Simulation summary

DFT-PBE predicts that W<sub>3</sub>Ag(010) surface [Cmmm, #65] (8.8 Å thick film) (remark: doubtful: it includes the strain energy of another functional's geometry) has a surface energy σ of 2.30 J m-2.
DFT-PBEsol predicts that a (101) thin film of TiH<sub>2</sub> (≈8 Å thick, H → Cl substitution at the outermost H sites) has a vertical distance between the top and bottom atoms of 8.461 angstrom and a distance from a substituent to the closest unsubstituted atom of the slab of 2.393 angstrom.
PW91 predicts that the (001) surface of anatase-type ZrO2 [I41/amd] (8.1 Å film) has an ionization potential of 6.00 eV.
DFT-PBEsol gives a (001) thin film of Ta<sub>2</sub>NbGe<sub>4</sub>Si<sub>2</sub> (~13 Å thick, indexed on the ordered crystal's axes, outermost Ge replaced by C) a workfunction of 3.52 eV.
rev-vdW-DF2 predicts that Sb substituting for W (site 2 of 2) in W3MoSe8 [P-6m2] (1 in 9) has a calculated highest occupied to lowest unoccupied eigenvalue gap of 0.000 eV.
BLYP gives Sc<sub>2</sub>InAlO<sub>6</sub> [R3, #146] a calculated width of the largest electronic gap close to E<sub>F</sub> of 4.058 eV and a calculated highest occupied to lowest unoccupied eigenvalue gap of 4.058 eV.
HSE06@PBE predicts that InAlN<sub>2</sub>(100) surface [Pmn2<sub>1</sub>, #31] (8.2 Å thick film) has an ionization potential of 6.25 eV.
DFT-PBEsol predicts that a neutral O vacancy (site 4 of 4) in LaYNb2O8 [C2] (24-atom cell, from the pure elements) has a formation enthalpy of 6.19 eV.
PET-OMat-S (machine-learned potential) predicts that Hg<sub>3</sub>Cd<sub>2</sub>SeTe<sub>4</sub> [Cm, #8] has a formation enthalpy of -0.29 eV/atom.
DFT-r2SCAN gives Fe<sub>2</sub>Co [Fmmm, #69] a total magnetic moment per atom of 2.39 Bohr magnetons per atom.
MEAM (force field) predicts that MnFe<sub>3</sub>(010) surface [C2/m, #12] (3.6 Å thick film) has a surface energy σ of 2.16 J m-2.
SCAN gives α-cristobalite GeO<sub>2</sub>(001) surface (14.4 Å thick film) an ionization potential of 8.35 eV.
DFT-PBEsol gives In<sub>2</sub>CS(11-20) surface [P3m1, #156] (3.8 Å thick film) a surface energy σ of 0.70 J m-2.
PET-OMAD-S (machine-learned potential) gives Ta<sub>2</sub>TiVC<sub>4</sub>(010) surface [C2/m, #12] (4.6 Å thick film) a surface energy σ of 3.71 J m-2.
DFT (LDA) predicts that In<sub>3</sub>GaSe<sub>3</sub>S [Cm, #8] (remark: doubtful: it includes the strain energy of another functional's geometry) has a formation enthalpy of -0.51 eV/atom.
DFT-r2SCAN predicts that Cd at a substitutional site (Cd<sub>La</sub>) in fcc La [Fm-3m, #225] (1 in every 27 substituted) (remark: doubtful) has a substitution energy E<sub>sub</sub> of -0.67 eV.